crystal & space group & system & theory & E_vac − E_F [eV] \\
\hline
Ti3VC2 & Imma & (010) surface, ending in Ti over TiVC2 & DFT (r2SCAN) & 3.48 \\
LaCu2O4 (211) & I41/a, No. 88 & O termination above LaO & DFT (r2SCAN) & 4.59 \\
BaPtSi3 & I4mm & (001) surface, ending in half a plane of Ba over Pt & DFT (r2SCAN) & 1.57 \\
2H-CaGe2 (10-10) & - & a half-occupied layer of Ge termination above CaGe & DFT (r2SCAN) & 3.80 \\
BaCaAs2 & P-6m2 & (10-11) surface, ending in half a plane of As over Ba & r2SCAN+rVV10 & 3.60 \\
Ti4Cr3Mn5 (100) & Amm2, No. 38 & a half-occupied layer of Cr termination above Ti and CrMn2 & DFT (r2SCAN) & 3.25 \\
NiAuF & Cmc21 & (010) surface, ending in half a plane of Ni over F & DFT (r2SCAN) & 6.46 \\
LaZn2AlGe (001) & P4/nmm, No. 129 & a half-occupied layer of Ge termination above La & DFT (r2SCAN) & 4.12 \\